Calculated properties

crystal & method & remark & q(Ni) (Hirshfeld, product) [e] \\
\hline
vapor-phase conversion of NiCl$_{2}$ into NiH(GeH$_{3}$)Cl$_{2}$ via GeH$_{4}$ oxidative addition & ωB97X-D3(BJ) & spin-contaminated; a species has a lower, rearranged form & 0.15 \\